Calculated properties

Crystal & Symmetry & System & Method & Static permittivity entered in the AMSET transport calculation & Effective polar optical phonon energy [meV] \\
\hline
Zn3In2Te6 & C2 & temperature: 900, bands: hse06, carriers: electrons, doping: 19 & phonons at Γ and the response to a field (r²SCAN+rVV10) & 11.5 & 21 \\
InGeSe3 & P-31m & - & phonons at Γ and the response to a field (r²SCAN+rVV10) & 13.8 & 22 \\
Ag2In2SeS3 & C2 & - & phonons at Γ and the response to a field (r²SCAN+rVV10) & 10.0 & 28 \\
Be4Te3Se & P-4m2 & - & phonons at Γ and the response to a field (r²SCAN+rVV10) & 8.1 & 61 \\